{"formula": "CdZn3SeTe3", "sg": "P3m1, trigonal", "xc": "DFT-r2SCAN", "remark": "without LO-TO splitting", "ω_max(Γ) [1/cm]": 200}